Simulation summary

r2SCAN+rVV10 with HSE06 band edges predicts that PtSn (10-10) on top of AlF3 (11-20) (remark: this method failed a lab check: a barrier's change between two metals on one substrate) has a Φ_Bn of 1.28 eV and a Φ_Bp of 9.46 eV.
r2SCAN+rVV10 gives MgO (100) covered by Re (10-11) a shortest film–substrate distance of 2.17 Å and an interface dipole of 2.88 eV.
r2SCAN+rVV10 with HSE06 band edges predicts that Pm-3m ScAl3(110) on P21/c SrBiO3(010) (remark: this method failed a lab check: a barrier's change between two metals on one substrate) has a Φ_Bn of -0.392 eV and a Φ_Bp of 1.48 eV.
r2SCAN+rVV10 with HSE06 band edges gives the single-layer HfSe2/Re (0001) interface (remark: this method failed a lab check: a barrier's change between two contacts, against spectra) a Φ_Bn of 0.216 eV and a Φ_Bp of 0.920 eV.
r2SCAN+rVV10 predicts that InAs (110) covered by InP (110) has a W_sep of 1.51 J/m^2, a shortest film–substrate distance of 2.56 Å and an interface dipole of 0.122 eV.
r2SCAN+rVV10 predicts that Mg(0001) on KBr(001) (rock salt structure) (remark: this method failed a lab check: a work of adhesion's change between two substrates) has a W_sep of 0.200 J/m^2, an interfacial work of adhesion (bounded above by 2γ of the metal) of 0.203 J/m^2 and a Young's contact angle of 134 degrees.
r2SCAN+rVV10 gives R-3 La4Ti3O12(0001) on P42/mnm SnO2(101) a W_sep of 1.25 J/m^2, a shortest film–substrate distance of 2.05 Å and an interface dipole of -1.55 eV.
r2SCAN+rVV10 with HSE06 band edges gives InTaO4 (010) covered by Ge2As2Te5 (0001) a ΔE_v (Ge2As2Te5 relative to InTaO4) of 2.67 eV and a ΔE_c (Ge2As2Te5 relative to InTaO4) of -2.24 eV.